Computed values

ordered GaSe0.25S0.75, 2D sheet, uniaxial strain of +1.6% in the sheet plane, transverse to the shortest primitive vector / DFT-LDA / electron effective mass 0.19 m0
GaIn3Sc4N8 [Pm] / DFT (PBEsol) (remark: doubtful) / electron effective mass 0.24 m0
sulfur [P3_221], at 3 GPa / DFT-LDA / electron effective mass 0.71 m0
Hg3PbSe2Te2 [Pm] / DFT (PBE) (remark: doubtful: the gap is so narrow that the bands may be inverted) / electron effective mass 0.13 m0
In2GaSb3N6 [Cm] / DFT (PBEsol) (remark: doubtful) / electron effective mass 0.79 m0
InAlGaB5N8 [Pm] / DFT (PBEsol) / electron effective mass 0.76 m0
W2MoS6, sheet, +4.8% uniaxial strain along a shortest lattice vector, other dimensions held / DFT (PBE) / electron effective mass 0.33 m0
ScGe2SbS5 [P3m1] / rev-vdW-DF2 (remark: doubtful) / electron effective mass 0.76 m0
silica [C2/c], +1.6% [001] uniaxial strain / DFT (PBEsol) / electron effective mass 0.55 m0; vs observed: SiO2 (amorphous): electron mass = 0.5 m_e (film, tunnelling effective mass, thermally grown thin oxide, Fowler-Nordheim tunnelling)
GaSc2Y2N5 [R3m], (0001) plane strained biaxially by -2% / MS2 / electron effective mass 0.29 m0
Cs2HgTe2 [Pbam], on the lattice of Cs2HgSe2 / DFT (PBE) (remark: doubtful) / electron effective mass 0.44 m0
Zr2Hf2S3Se5 [P3m1], (0001) plane strained biaxially by +1% / PW91 (remark: doubtful: the gap is so narrow that the bands may be inverted) / electron effective mass 0.47 m0
Rb5CuSe3 [P-62m], +3% biaxial strain in the (11-20) plane / DFT (PBE) (remark: doubtful: the gap is so narrow that the bands may be inverted) / electron effective mass 0.21 m0
InB2AlN4 [P3m1] / DFT (PBEsol) / electron effective mass 0.48 m0
AlB3N4 [Amm2], at 2 GPa / rVV10 / electron effective mass 0.79 m0
AlGaScN3 [Cmcm] / DFT (PBE) / electron effective mass 0.46 m0